Measurements on CsCaCl3 (Pm-3m) find a = 5.396 Å (perovskite). With rVV10, we obtain for perovskite cesium calcium chloride a lattice constant a of 5.381 Å.